DFT results

Calculations on the (100) surface plane of Ga2AlP3 (Imm2, No. 44) (5.8-Å-thick slab) with DFT-PBEsol yield an electron affinity of 5.15 eV.
Calculations on the (010) surface plane of Al3P2As (Imm2, No. 44) (11.8-Å-thick slab) with DFT-PBE yield an electron affinity of 4.40 eV.
Calculations on the (10-10) surface plane of ScAl3O6 (P-3m1, No. 164) (8.2-Å-thick slab) with DFT-PBE yield an electron affinity of 3.11 eV.
With DFT-PBE, we obtain for the (111) surface of Cs2GeCl6 (Fm-3m) (11.4 Å film) an electron affinity of 4.17 eV.
With HSE06@PBE, we obtain for the (100) surface plane of hafnium germanate (Cmmm, No. 65) (9.9-Å-thick slab) an electron affinity of 6.74 eV.
Calculations on the (111) surface plane of cuprite-structure disilver oxide (8.0-Å-thick slab) with DFT (LDA) yield an electron affinity of 4.78 eV.
Calculations on the (001) surface of ZnSnO3 (C2/m) (23.0 Å film) with DFT-PBE yield an electron affinity of 6.15 eV.
Calculations on a sheet of Bi2Sb2SeTe5 (Pm) (2 layers) with rev-vdW-DF2 (remark: doubtful) yield an electron affinity of 4.56 eV.
With DFT-PBEsol, we obtain for the (11-20) surface plane of AlBNP (P3m1, No. 156) (9.5-Å-thick slab) an electron affinity of 3.50 eV.
With PBE+D4, we obtain for a sheet of LaBiO2I2 (P4mm) (1 layer) (remark: doubtful) an electron affinity of 4.70 eV.
Calculations on the (11-20) surface plane of InGaTe2 (R-3m, No. 166) (4.3-Å-thick slab) with vdW-DF-cx yield an electron affinity of 4.68 eV.
With DFT-PBE, we obtain for the (10-10) surface plane of wurtzite SiGe (H-terminated 10.3 Å slab) an electron affinity of 3.58 eV.
With DFT (LDA), we obtain for the (001) surface plane of cristobalite-type germanium(IV) oxide (P41212, No. 92) (12.6-Å-thick slab) an electron affinity of 6.15 eV.
Calculations on the (110) surface plane of LiAgTe (F-43m, No. 216) (9.2-Å-thick slab) with PBE+D3(BJ) yield an electron affinity of 3.17 eV.
When AlN (P63mc) is measured, the electron affinity is 1.9 eV. With PBE+D3(BJ), we obtain for the (110) surface plane of aluminium nitride (F-43m, No. 216) (4.6-Å-thick slab) an electron affinity of 3.47 eV.
Calculations on the (11-20) surface of Ga3B2As4Sb (R3m) (7.7 Å film) with DFT-PBE yield an electron affinity of 4.07 eV.
With HSEsol, we obtain for a nanosheet of Si3H (P-3m1, No. 164) (2-layer stack) an electron affinity of 3.57 eV.
In the lab, SnS2 (P-3m1) shows an electron affinity of 4.16 eV (single crystal, 300 K, slight surface contamination, possible band bending, XPS and IPES). With PBE+D3(BJ), we obtain for a nanosheet of 4H-stannic sulfide (P63mc, No. 186) (2-layer stack) an electron affinity of 5.26 eV.
Calculations on the (100) surface plane of Sr2HfZrO6 (I4/m, No. 87) (8.6-Å-thick slab) with optB88-vdW yield an electron affinity of 2.12 eV.
Experimentally, the (110) surface of GaAs (F-43m) has an electron affinity of 4.07 eV (single crystal, (110) face, photoelectric threshold minus gap). With HSE06@PBE, we obtain for the (110) surface of zinc-blende GaAs (F-43m) (6.1 Å film) an electron affinity of 4.47 eV.
Calculations on the (100) surface plane of tetragonal lanthanum oxide chloride (P4/nmm, No. 129) (4.1-Å-thick slab) with DFT-PBE yield an electron affinity of 2.29 eV.
With HSE06@PBE, we obtain for the (110) surface plane of ferroelectric sodium nitrite (6.1-Å-thick slab) an electron affinity of 2.35 eV.
Calculations on a nanosheet of molybdomenite (lead(II) selenite) (2-layer stack) with HSE06@PBE yield an electron affinity of 2.46 eV.
Calculations on a sheet of Mo2S3Te (Cm) (1 layer) with PBE+D3(BJ) yield an electron affinity of 3.86 eV.